{"formula": "gaseous RuCl(NH2)", "case": "name: amidochlororuthenium", "xc": "r2SCAN-D4//ωB97X-D3(BJ)", "remark": "not checked against measurements; not a one-electron transition, so may not be a spectrum's first strong band", "anion vertical electron detachment energy (VEDE) [eV]": 1.83}
{"formula": "gaseous ZrH", "case": "name: zirconium monohydride", "xc": "PBE0-D3(BJ)//ωB97X-D3(BJ)", "remark": "not checked against measurements", "anion vertical electron detachment energy (VEDE) [eV]": 0.64}
{"formula": "gaseous Ti(NH2)(NMe2)", "case": "name: amido(dimethylamido)titanium", "xc": "ωB97M-V//ωB97X-D3(BJ)", "remark": "not checked against measurements", "anion vertical electron detachment energy (VEDE) [eV]": 0.40}
{"formula": "gaseous CH2NHMe", "case": "name: methylaminomethyl radical", "xc": "PBE0-D3(BJ)//ωB97X-D3(BJ)", "remark": "not checked against measurements; more diffuse functions might bind the anion more; the ion is at best metastable", "anion vertical electron detachment energy (VEDE) [eV]": -0.06}
{"formula": "gaseous ZrBr", "case": "name: zirconium monobromide", "xc": "ωB97M-V//ωB97X-D3(BJ)", "remark": "not checked against measurements", "anion vertical electron detachment energy (VEDE) [eV]": 1.21}
{"formula": "gaseous TaS", "case": "name: tantalum monosulfide", "xc": "CCSD(T)//ωB97X-D3(BJ)", "remark": "not checked against measurements; includes a large, rough spin-orbit shift", "anion vertical electron detachment energy (VEDE) [eV]": 1.26}
{"formula": "gaseous TiCl(NH3)", "case": "name: amminechlorotitanium", "xc": "CCSD(T)//ωB97X-D3(BJ)", "remark": "not checked against measurements", "anion vertical electron detachment energy (VEDE) [eV]": 0.79}
{"formula": "gaseous TiCl4(OMe2)", "case": "name: tetrachloro(dimethyl ether)titanium", "xc": "ωB97M-V//ωB97X-D3(BJ)", "remark": "not checked against measurements; far from the other functionals", "anion vertical electron detachment energy (VEDE) [eV]": 3.39}
{"formula": "gaseous Mo(NMe2)4", "case": "name: tetrakis(dimethylamido)molybdenum", "xc": "ωB97M-V//ωB97X-D3(BJ)", "remark": "not checked against measurements; spin-contaminated; the ion is at best metastable", "anion vertical electron detachment energy (VEDE) [eV]": 0.52}
{"formula": "gaseous S3", "case": "name: trisulfur", "xc": "CCSD(T)//ωB97X-D3(BJ)", "remark": "not checked against measurements", "anion vertical electron detachment energy (VEDE) [eV]": 2.55}
{"formula": "gaseous GeMe2F2", "case": "name: difluorodimethylgermane", "xc": "PBE0-D3(BJ)//ωB97X-D3(BJ)", "remark": "not checked against measurements; the ion is at best metastable", "anion vertical electron detachment energy (VEDE) [eV]": 2.10}
{"formula": "gaseous MoO(OMe)2", "case": "name: dimethoxooxomolybdenum", "xc": "r2SCAN-D4//ωB97X-D3(BJ)", "remark": "not checked against measurements", "anion vertical electron detachment energy (VEDE) [eV]": 1.03}